First-principles data

- W (space group Im-3m), free-standing (111) slab, 1.19 nm thick,, 13-atomic-layer film with current flowing along [10-1] at 300 K: PBEsol on rescaled r2SCAN geometries (remark: not checked against measurements) ballistic conductance per width G/W at -0.2 eV relative to the Fermi level 8.94 G₀/nm, ballistic conductance per width G/W at -0.1 eV relative to the Fermi level 7.34 G₀/nm, ballistic conductance per width G/W at +0.1 eV relative to the Fermi level 7.20 G₀/nm, ballistic conductance per width G/W at +0.2 eV relative to the Fermi level 6.08 G₀/nm
- gaseous SbCl3(NH3), name: amminetrichloroantimony: ωB97X-D3(BJ) zero-point energy 1.124 eV, harmonic wavenumber of the lowest-frequency vibration 73 cm-1, highest harmonic frequency 3631 cm-1
- defect-free Si-O bonding site near the interface of an a-SiO2 film on a-InGaZnO4 (model 2), 2.1 Å into the amorphous SiO2 from interface 1, total charge 0, reaction: Si-O + a free H atom → Si• + H-O: r2SCAN+rVV10 (remark: one path at one site in one model; an end point may not be fully relaxed; a higher saddle may be missing; more than one step, with one saddle converged; the path dips below its end; not checked against measurements) E_TS − E_FS 0.43 eV
- AlF3 (amorphous), reaction AlI2* + F* + SiI4(g) → AlI3* + SiFI3(g) at a top Al atom (originally bonded to 5 F), 1.39 nm² supercell: r2SCAN+rVV10 (remark: not checked against measurements; a state may be metastable; one site of one small amorphous model) reaction energy for uptake of the ligand 1.02 eV
- random wurtzite Ga0.917In0.083N alloy: r2SCAN meta-GGA lattice constant a 3.214 angstrom, lattice constant c 5.227 Å, mean first-neighbor Ga-N distance 1.953 angstrom, mean first-neighbor In-N distance 2.118 angstrom
- low-density amorphous structure of InGaZnO4 at 4.75 grams per cubic centimetre, O atom (bonded to 2 In and 1 Ga; 2.74 Å from the defect) at an O vacancy holding one H (charge +1; as H on metal; the missing O was bonded to 2 In and 1 Ga; nearest metals Ga at 1.7 Å, In at 2.0 Å, In at 2.4 Å, Ga at 3.3 Å and Zn at 3.8 Å): r2SCAN meta-GGA (remark: such values missed their lab check; a learned potential made the glass) NQCC C_Q for ¹⁷O 5.54 MHz, asymmetry η_Q of the quadrupole coupling tensor 0.30
- 1.0×10²¹ cm⁻³ Ga-doped SiC (polytype 4H, P63mc, Si-site dopant fraction 2.08%), ordered array of neutral impurities on hexagonal (h) sites, 4 nearest-neighbor C, pure host's r2SCAN lattice, local symmetry 3m, spin-orbit coupling neglected: r2SCAN meta-GGA (remark: the same calculation in HSE06 missed its lab check; another form is close in energy, and other methods may prefer it) conductivity effective mass along c for the undoped host with rigid bands at the same hole concentration 1.02 m_0, hole optical effective mass perpendicular to c from the rigid bands of the pristine host at equal carrier density 1.11 m_0
- Si(100)-(2×1)-H with singly H-terminated dimer atoms, reaction Si-H* + GaMe3 → Si-GaMe2* + CH4 (ligand exchange on a hydrogen-ended surface), 1.18 nm² supercell: ωB97M-V//r2SCAN+rVV10 (remark: not checked against measurements) E_ads of the unreacted molecule (negative = bound) -0.48 eV, reaction energy from separated reactants to separated products -0.88 eV, E(adsorbed products) − E(separated reactants), before desorption -1.08 eV, energy of desorption of the gaseous product 0.20 eV
- elementary step WBr5* + SiH3* → WBr4* + SiH3Br* on Si-terminated tetragonal WSi2(112): optB88-vdW//rev-vdW-DF2 (remark: the same calculation in rev-vdW-DF2 missed its lab check; further bonds break past the saddle; the top lies below the separated reactants or products) activation energy E_a (reference: reactants adsorbed separately) 0.27 eV
- one Hf atom on suspended single-layer 1H-WS2 with a pair of neighbouring V_S in the upper face, adsorbed from above: r2SCAN+rVV10 (remark: this method missed its lab check) out-of-plane position relative to the sheet centre plane 1.99 angstrom
- interstitial H in amorphous Ga-Zn oxide (Ga:Zn = 5:1), 174-atom sample no. 3, Fermi level at the conduction band minimum, against ½H2: HSE06 hybrid DFT (remark: a learned potential made the glass; not checked against measurements) min. E_f over sites (charge state +1) -0.38 eV, formation energy at the energetically preferred site for net charge -1, taking only the hydride form for the -1 state 0.10 eV
- an isolated pair of neutral F and Hg atoms, lowest electronic state found, relative to the separate atoms: scalar-relativistic LDA (remark: not checked against measurements) E_int at R = 1.2 Å 28.15 eV, E_int at R = 1.3 Å 15.70 eV, E_int at R = 1.4 Å 7.992 eV, E_int at R = 1.5 Å 3.309 eV, E_int at R = 1.6 Å 0.533 eV, E_int at R = 1.8 Å -1.896 eV
- hydroxylated m-HfO2(-111) with 2.3 terminal OH, 2.3 bridging OH and 2.3 adsorbed H2O per nm², band of the Hf-O stretch of OH bonded to Hf (3 modes per cell), 1.3 nm² surface cell: r2SCAN+rVV10 (remark: not checked against measurements; less sure, as it couples to atoms that were held) out-of-plane IR intensity per cell 49 km/mol
- Mo(110), with half a layer of O in threefold hollows (2×1), surface Mo atom (bonded to O and 10 Mo, and to 2 N of the adsorbate; 1.1 Å below the adsorbate-free surface's top heavy atom) beside intact adsorbed benzotriazole, coverage 0.89 per nm²: r2SCAN on r2SCAN+rVV10 geometries ground-state partial charge on Mo from Bader analysis 0.54 e, QTAIM charge of Mo in the presence of the core hole, including the hole's charge 0.10 e
- bixbyite In2O3 (space group Ia-3), Cr on In's site, charge +1, spin 1, on the In site with 6 O at a mean 2.19 Å, about C2 symmetry, nucleus: In with 6 O at 2.11 to 2.26 Å, 3.83 Å from the atom with the most spin, mean of 2 alike: DD-PBE0 on HSE06 geometries quadrupolar coupling constant C_Q of ¹¹⁵In -155 MHz, Voronoi spin population of the atom 0.000 electrons
- OH-terminated α-cristobalite SiO2(101), 4.9 single SiOH/nm², reaction O-Hf(C5H5)(NMe2)(OH)* + H2O → O-Hf(C5H5)(OH)2* + HNMe2 (co-reactant's ligand exchange; following O-H* + HfCp(NMe2)3 → O-Hf(C5H5)(NMe2)2* + HNMe2 and then O-Hf(C5H5)(NMe2)2* + H2O → O-Hf(C5H5)(NMe2)(OH)* + HNMe2; the grafted Hf is bonded to one O of the surface), 1.63 nm² supercell: transition-state theory on RPBE//r2SCAN+rVV10 (remark: r2SCAN+rVV10 missed its lab check on barriers) common logarithm of the barrier-crossing frequency per free site, in s⁻¹, from the gas at 1 Torr and 100 °C -4.7, common logarithm of the barrier-crossing frequency per free site, in s⁻¹, from the gas at 1 Torr and 200 °C -3.6, common logarithm of the barrier-crossing frequency per free site, in s⁻¹, from the gas at 1 Torr and 300 °C -2.9, common logarithm of the barrier-crossing frequency per free site, in s⁻¹, from the gas at 1 Torr and 400 °C -2.5, log10 of the rate coefficient in s⁻¹ for crossing the barrier out of the adsorbed state at 100 °C 4.0, log10 of the rate coefficient in s⁻¹ for crossing the barrier out of the adsorbed state at 200 °C 5.6
- gaseous Al(SH)3, name: tris(sulfanyl)aluminium: ωB97M-V//ωB97X-D3(BJ) S 3p character of the vertically ionized orbital 99 %, r_rms of the orbital vacated on vertical ionisation 2.2 angstrom
- TiTaN2 (space group I41/amd), Al diffusing by the vacancy mechanism, atomically ordered alloy, impurity substituting for nitrogen and paired with a vacant nitrogen site: r2SCAN meta-GGA (remark: not checked against measurements) solute–vacancy binding energy (positive = attractive) 0.43 eV
- (0001)-oriented β-Si3N4 with 6.0 NH2 and 6.0 NH surface species per nm², band of the N-H stretch of hydrogen-bonded NH bonded to two Si (the higher in wavenumber of 2 such; one mode per cell) at the reacting site after the step N-H* + SiMe3Cl → N-SiMe2Cl* + CH4, 1.5 nm² surface cell: rev-vdW-DF2 (remark: such values missed their lab check in r2SCAN+rVV10; the product may have lower forms) harmonic vibrational wavenumber ν̃ 3181 cm-1
- the reaction cyclo[CH2CH2CHCHCH]* → CpH* + H* on Ru(10-11): RPBE//rev-vdW-DF2 forward activation barrier from the adsorbed reactant 0.15 eV
- N vacancy near the interface of Si3N4 on polar Al0.25Ga0.75N surfaces, depth 5.3 Å in a-Si3N4 from interface 2 with the N face (000-1) of Al0.25Ga0.75N, site with 3 Si neighbours, E_F = E_V(Al0.25Ga0.75N), referenced to isolated N2 molecules: HSE06 hybrid DFT (remark: one site in one model; not checked against measurements) defect formation energy E_f for q = -1 5.82 eV
- one Fe atom on free-standing graphene with a hexavacancy (one ring removed): HSE06+rVV10 on r2SCAN+rVV10 geometries (remark: the same calculation in r2SCAN+rVV10 missed its lab check) binding energy at the global-minimum site with respect to the free atom, positive if bound 5.85 eV, energy of the most strongly bound site measured from the adatom state on the pristine sheet -5.71 eV
- bare Cu(111), C atom (bonded to H and 2 N; C-N 1.32 to 1.34 Å) of intact adsorbed 1,2,4-triazole, coverage 1.14 per nm²: r2SCAN on r2SCAN+rVV10 geometries (remark: a charge-transfer final state, so the main line may lie higher) QTAIM charge of C in the presence of the core hole, including the hole's charge -0.25 e, extra electrons in the adsorbate's Bader volumes with the core hole relative to the ground state (overestimate of charge transfer) 0.78
- gas-phase ion-pair formation e⁻ + phenol → C6H5O⁺ (SMILES Oc1[c]cccc1) + H⁻ + e⁻: CCSD(T)//ωB97X-D3(BJ) (remark: not checked against measurements) 0 K thermochemical limit for the reaction 12.69 eV